DFT results

[MEAM (force field)] Ni₆Mn₅Fe (C2/m, No. 12): volume per atom = 11.7 Å3/atom
[DFT (r2SCAN)] Ga₂AlAsN₂ (C222₁, No. 20): volume per atom = 14.3 Å3/atom
[PET-OMat-S (machine-learned potential)] AgInGa₅ (P4/mmm, No. 123), (110) plane strained biaxially by +2.4% (remark: doubtful: it relaxed to a cell whose proportions differ from the given one's by over 8%): volume per atom = 21.5 Å3/atom
[r2SCAN+D3(BJ)] Ti₂SnPtTe₈ (P2/m, No. 10): volume per atom = 28.8 Å3/atom
[rVV10] C₁₂H₁₆CdN₂S₈ (C2/m, No. 12): volume per atom = 13.7 Å3/atom
[DFT (r2SCAN)] Zn₃Hg₂S₄Te (Imm2, No. 44): volume per atom = 23.6 Å3/atom
[DFT (PBEsol)] Pt₃Te₂ (R32, No. 155), (112̄0) plane strained biaxially by +1.5%: volume per atom = 21.1 Å3/atom
[DFT (r2SCAN)] NiAs-type scandium monotelluride, (101̄0) plane strained biaxially by -1.5%: volume per atom = 25.4 Å3/atom